uncovered (100) face of copper, S atom (in F3S, which has no bond to the surface; bonded to 3 F) of reacted SF6 (split into F3S (with no bond to the surface) and 3 × F (on Cu)), at a coverage of 0.99/nm² by r2SCAN+rVV10 (remark: other products may be lower) -> shortest S-F bond distance 1.55 Å, distance from S to its farthest bonded F neighbor 1.57 Å, vertical distance above the highest heavy atom of the adsorbate-free surface 2.8 Å